Within PBEsol on rescaled r²SCAN geometries, P migration by the interstitial mechanism in IrSi in Pnma (at rest P takes a site of Si and pushes that atom out) (remark: not checked against measurements; the lowest interstitial has a host atom off its site, which may take a high barrier to reach; in the undisturbed crystal it would dissolve less, bind to vacancies more strongly and perhaps move faster; one hop wasn't confirmed by a DFT saddle, so a barrier may be higher) is found to have a [010] migration barrier ΔE_mig without zero-point vibrational energy (ZPVE) of 1.12 eV and a migration energy Em along [010] including r2SCAN ZPE of 1.10 eV. Diffusion of interstitial argon in MoN in Pnma, no. 62 (stable configuration: substitutional Ar on the N sublattice plus the ejected N atom) was studied in RPBE on rescaled r²SCAN geometries (remark: not checked against measurements; the small cell strains the interstitial, raising its energy; the barrier along one axis is at rougher settings; one hop wasn't confirmed by a DFT saddle, so a barrier may be higher), where its [010] migration barrier ΔE_mig without zero-point vibrational energy (ZPVE) equals 1.96 eV and its migration energy Em along [010] including r2SCAN ZPE equals 1.96 eV. Within r2SCAN, diffusion of interstitial iodine in NiSi in Pnma, no. 62 (stable configuration: substitutional I on the Si sublattice plus the ejected Si atom) (remark: not checked against measurements; the lowest interstitial has a host atom off its site, which may take a high barrier to reach; the small cell strains the interstitial, raising its energy; the small cell strains the saddle, raising its energy) is found to have a [010] migration barrier ΔE_mig without zero-point vibrational energy (ZPVE) of 2.22 eV and an Em along [010] (with ZPE) of 2.21 eV.